Calculated properties

Formula  Space group  System  Method  Remark  Result
AgPbSeF  P4/nmm  -  DFT (r2SCAN)  -  V/N 20.3 A^3/atom
CaNbO3  R3c  Fe substituting for Ca, 1 in 6  DFT-PBEsol  doubtful  energy of substitution 5.29 eV
alpha-HGaO2  Pnma  (010) surface, 4.5 Å film  hybrid DFT (HSE06)  -  ionization potential (IP) 9.64 eV
PtPd14Bi  Amm2  -  MS0  -  density of electronic states g(E) within roughly 0.4 eV on either side of the Fermi level 1.417 states/eV per atom
IrRh2Al3  P4/mmm  (110) slab, d_slab = 8.4 Å  hybrid DFT (HSE06)  -  work function φ 4.89 eV
Rb2Zn3S4  Ibam  Sb substituting for S, 1 in 16  DFT-PBEsol  -  computed widest band gap in the vicinity of the Fermi level 1.540 eV; computed E_gap (HOMO-LUMO) 0.462 eV
NbRh2Al  P4/mmm  -  PET-OMat-S (machine-learned potential)  -  ΔH_f -0.76 eV per atom
NiAg8  I4/mmm  (110) slab, d_slab = 12.0 Å  DFT (LDA)  -  work function φ 4.58 eV